{"compound": "AlHfMn2", "space_group": "No. 225", "method": "DFT-r2SCAN", "net magnetization [μB/atom]": 1.35}
{"compound": "MoNbO4", "space_group": "No. 4", "method": "DFT-r2SCAN", "net magnetization [μB/atom]": 0.00}